First-principles data

When BaB2S4 in No. 9 (at 600 K) is calculated with r2SCAN meta-GGA, the cubic forces at classical thermal displacements percent of harmonic is 20, the four phonon percent of heat carrying phonons scattering is 23 and the tunnelling percent of conductivity is 25.
We ran r²SCAN+rVV10 on YAuTe2 in Cm (remark: without LO-TO splitting) and found that its top optical phonon is 187 cm-1.
When the manganese scandium aluminum sulfide MnScAlS4 in No. 74 (at 300 K) is calculated with r2SCAN meta-GGA, the lattice thermal conductivity is 6.3 W/(m K), the isotopically pure lattice thermal conductivity is 6.4 W/(m K), the lattice thermal conductivity in 100 nm grains is 3.2 W/(m K), the lattice thermal diffusivity is 3.4 mm²/s, the isochoric heat capacity is 1.85 MJ/(m³ K) and the heat capacity weighted anharmonic linewidth percent of frequency is 2.1.
When the lanthanum phosphide LaP7 in No. 14 is calculated with HSE06 + spin-orbit coupling, the undoped conductivity over relaxation time (best conducting, 900 K) is 0.0037 ×10¹⁸ per Ω m s, the undoped conductivity over relaxation time (second, 900 K) is 0.0012 ×10¹⁸ per Ω m s and the undoped conductivity over relaxation time (third, 900 K) is 0.00090 ×10¹⁸ per Ω m s.
We ran r2SCAN meta-GGA on the barium iridium fluoride Ba2IrF8 in No. 12 (remark: has imaginary modes) and found that its most imaginary phonon frequency is -646 cm-1, its highest phonon frequency is 644 cm-1 and its highest longitudinal phonon frequency at gamma is 643 cm-1.
We ran r2SCAN meta-GGA on the strontium magnesium germanide Sr3MgGe2 in No. 72 (at 300 K) and found that its lattice thermal conductivity within one 100 nm grain (a) is 1.2 W/(m K), its lattice thermal conductivity within one 100 nm grain (b) is 1.1 W/(m K) and its lattice thermal conductivity within one 100 nm grain (c) is 1.3 W/(m K).
When the rubidium mercury palladium bromide Rb2Hg2PdBr8 in No. 12 is calculated with r²SCAN+rVV10, the mean on site force constant (Rb) is 26 N/m, the mean on site force constant (Hg) is 109 N/m, the mean on site force constant (Pd) is 190 N/m and the mean on site force constant (Br) is 68 N/m.
When CoTiTeO6 in No. 163 is calculated with r²SCAN+U, the rms displacement at 298 K (Co, c) is 0.082 Å, the rms displacement at 298 K (Co, perpendicular to c) is 0.076 Å, the rms displacement at 298 K (Ti, c) is 0.090 Å, the rms displacement at 298 K (Ti, perpendicular to c) is 0.063 Å, the rms displacement at 298 K (Te, c) is 0.066 Å and the rms displacement at 298 K (Te, perpendicular to c) is 0.057 Å.
We ran r2SCAN meta-GGA on SrZrSi2O7 in P21/c (at 300 K) and found that its cubic forces at classical thermal displacements percent of harmonic is 13, its four phonon percent of heat carrying phonons scattering is 10 and its tunnelling percent of conductivity is 15.
We ran r2SCAN meta-GGA on the silver zirconium fluoride Ag3ZrF7 in No. 8 and found that its energy of formation is -2.48 eV/atom.
We ran HSE06 + spin-orbit coupling on electrons in KNa2BN2 in I4/mmm and found that its Seebeck coefficient at 600 K (doping 1e+18 per cm³) is -479 μV/K, its Seebeck coefficient at 600 K (doping 1e+19 per cm³) is -284 μV/K and its Seebeck coefficient at 600 K (doping 1e+20 per cm³) is -114 μV/K.
When the gallium aluminum phosphide Ga7AlP8 in No. 216 is calculated with r2SCAN meta-GGA (remark: signs depend on the cell's orientation), the Pockels coefficient (r41) is 1.34 pm/V.
When electrons in monoclinic ScOF in P21/c is calculated with HSE06 + spin-orbit coupling, the Seebeck coefficient at 300 K (doping 1e+18 per cm³) is -683 μV/K, the Seebeck coefficient at 300 K (doping 1e+19 per cm³) is -486 μV/K, the Seebeck coefficient at 300 K (doping 1e+20 per cm³) is -298 μV/K and the Seebeck coefficient at 300 K (doping 1e+21 per cm³) is -154 μV/K.
We ran HSE06 + spin-orbit coupling on holes in Zn2P2Se6 in R-3 and found that its highest power factor over relaxation time (300 K) is 16 ×10¹⁰ W/(m K² s), its highest power factor over relaxation time (600 K) is 29 ×10¹⁰ W/(m K² s) and its highest power factor over relaxation time (900 K) is 38 ×10¹⁰ W/(m K² s).
When holes in HfO2 in Pbca is calculated with r²SCAN + spin-orbit coupling, the Seebeck coefficient at 300 K (doping 1e+18 per cm³) is 699 μV/K, the Seebeck coefficient at 300 K (doping 1e+19 per cm³) is 501 μV/K, the Seebeck coefficient at 300 K (doping 1e+20 per cm³) is 303 μV/K and the Seebeck coefficient at 300 K (doping 1e+21 per cm³) is 106 μV/K.
We ran r2SCAN meta-GGA on the manganese scandium indium sulfide MnScInS4 in No. 74 and found that its mean phonon frequency (Mn) is 131 cm-1, its mean phonon frequency (Sc) is 201 cm-1, its mean phonon frequency (In) is 124 cm-1 and its mean phonon frequency (S) is 234 cm-1.
When farringtonite Mg3(PO4)2 (at 600 K) is calculated with r2SCAN meta-GGA, the lattice thermal conductivity within one 100 nm grain (a) is 4.1 W/(m K), the lattice thermal conductivity within one 100 nm grain (b) is 2.5 W/(m K) and the lattice thermal conductivity within one 100 nm grain (c) is 3.6 W/(m K).
We ran HSE06 hybrid DFT on the terbium copper sulfide TbCuS2 in No. 14 and found that its electronic permittivity is 7.58, its refractive index is 2.75, its birefringence is 0.092, its reflectance below the gap is 0.218 and its electronic polarisability is 12.2 Å³ per formula unit.
We ran r2SCAN meta-GGA on CaCrTeO6 in P-31c and found that its isochoric specific heat at 298 K is 0.515 J/(g K).
We ran r2SCAN meta-GGA on ZrSn(PO4)2 in No. 12 (remark: has imaginary modes) and found that its electronic permittivity is 3.49, its refractive index is 1.87, its birefringence is 0.098, its reflectance below the gap is 0.092, its electronic polarisability is 18.2 Å³ per formula unit and its highest polar longitudinal frequency is 1177 cm-1.
We ran r²SCAN+rVV10 on BaLaAgS3 in Pnma (remark: without LO-TO splitting) and found that its top optical phonon is 278 cm-1.
When Al3Te3I in No. 62 (at 300 K) is calculated with r²SCAN+rVV10, the median speed (heat carriers along the best direction) is 1.3 km/s and the median lifetime (heat carriers along the best direction) is 15 ps.
When the copper tantalum vanadium selenide Cu6TaVSe8 in No. 115 is calculated with r2SCAN meta-GGA, the elastic constant (C11) is 69.6 GPa, the elastic constant (C12) is 28.8 GPa, the elastic constant (C13) is 18.3 GPa, the elastic constant (C33) is 80.2 GPa, the elastic constant (C44) is 20.2 GPa and the elastic constant (C66) is 30.8 GPa.
We ran HSE06 + spin-orbit coupling on holes in CsAuS in Cmcm and found that its Seebeck coefficient at 900 K (doping 1e+18 per cm³) is 703 μV/K, its Seebeck coefficient at 900 K (doping 1e+19 per cm³) is 505 μV/K, its Seebeck coefficient at 900 K (doping 1e+20 per cm³) is 311 μV/K and its Seebeck coefficient at 900 K (doping 1e+21 per cm³) is 142 μV/K.